{"compound": "Mn2CoPd", "space_group": "P4/mmm", "method": "TPSS", "volume [A^3/atom]": 13}
{"compound": "LaAlO3", "space_group": "P3m1", "measured": "LaAlO3 (perovskite, R-3c): band gap = 5.6 eV", "method": "PBE", "calculated lowest direct bandgap [eV]": 2.454}
{"compound": "ordered Si0.5Ge0.25Sn0.25", "space_group": "Pmm2", "system": "uniaxially strained by +3% along [001], zero transverse strain", "method": "PBEsol", "E_strained − E_unstrained [meV atom⁻¹]": 7.462, "longitudinal stress in uniaxial tension (+) or compression (−) [GPa]": 3.312}
{"compound": "ordered CuI0.25Cl0.75", "space_group": "P-43m", "system": "-1% isotropic strain within the (111) plane", "method": "PBEsol", "lowest zone-center optical phonon frequency (negative if imaginary) [1/cm]": 32.06}